Computed values

compound, space group, case, theory, remark, result
AgGa2Ge, P4/mmm, -, WC, without LO-TO splitting, highest-frequency Γ mode without LO–TO splitting 147 cm^-1
titanium molybdenum silicide Ti3MoSi2, #164, -, PET-OMat-S (machine-learned potential), -, VRH shear modulus G 61.33 GPa; E_VRH 163.1 GPa; elastic constant C11 253.6 GPa; elastic constant C12 157.7 GPa; elastic constant C13 63.01 GPa; elastic constant C33 365.4 GPa
Li2BiSbSe4, #10, -, DFT-HSE06, -, calculated band-gap energy 1.28 eV
W3MoCo2, Fmm2, -, PBEsol+DMFT, -, calculated band-gap energy 0.00 eV
potassium magnesium zinc fluoride K2MgZnF6, #225, -, DFT-PBEsol, -, one-third of the trace of the high-frequency dielectric tensor 2.229; mean κ_lat (T = 300 K) 3.030 W/mK; average κ_L at 300 K (isotopically pure) 3.039 W/mK; directionally averaged long-wavelength refractive index 1.493; Δn (n_e − n_o) 0.000
In2Al2N3P, Cm, +1.5% uniaxial strain along [001], BEEF-vdW, -, calculated band-gap energy 0.00 eV
VClBr3, #31, at 2 GPa, r2SCAN+D3(BJ), -, maximum first-shell bond length around vanadium 2.270 Å; relative volume change -14.11 %
CdGaSbSe, #160, -, DFT-HSE06, -, ΔH_f -0.50 eV per atom